Simulation summary

HSE06 predicts that BaLa2O2 [I4/mmm] has a calculated bandgap of 0.00 eV.